Simulation summary

Within SevenNet-0 (machine-learned potential), TaMoRu₃Co₃ (No. 115) is found to have a volume of 13.4 Å³/atom.
Within SCAN, Sc9Al3N2 (P-3m1) (+3% biaxial strain in the (0001) plane) is found to have a density of states within about 0.4 eV of the Fermi level of 0.801 states/eV per atom.